Calculated properties

a mean-field microkinetic model on RPBE//rev-vdW-DF2 (worse than guessing on published processes) predicts that thermal ALD of ZrAl3 on Al-terminated D023-ZrAl3(110) from ZrI4, then Al(N(CH3)2)3, then H2 (doses: 10 Pa for 2 s then 100 Pa for 10 s then 100 Pa for 10 s, with 5 s purges) (remark: this model missed its lab check; saturation is unsure, as dense layers rebuild the surface; no growth of ZrAl3, with solid ZrN favoured; that may be false, as this functional puts deposition too far uphill; not yet steady) has a net growth per cycle of aluminum at a deposition temperature of 100 °C of -0.023 atoms/nm² and a net growth per cycle of zirconium at a deposition temperature of 100 °C of 0.019 atoms/nm².

r2SCAN predicts that the F<sub>i</sub>–F<sub>i</sub> complex in Ge (at the measured lattice, charge 0, C2h symmetry, local vibrational mode: the 3rd highest of 4, shared by the defect's F and F) (remark: the cell may be too small) has a mode kinetic energy fraction on one of the two defect F atoms of 0.33, an E<sub>kin</sub>(atom)/E<sub>kin</sub>(mode) for the other of the two F atoms in the defect of 0.32, a normalised kinetic energy distribution (KED) weight of the Ge atom contributing more to the mode out of 2 nearby of 0.07, a fractional contribution of a nearby germanium atom to the kinetic energy of the mode (lesser of 2 such contributions) of 0.07, a squared amplitude of the normalised mass-weighted eigenvector on a Ge atom 1.96 Å from the defect F, larger of 2 such values of 0.05 and a squared amplitude of the normalised mass-weighted eigenvector on a Ge atom 1.96 Å from the defect F, smaller of 2 such values of 0.05.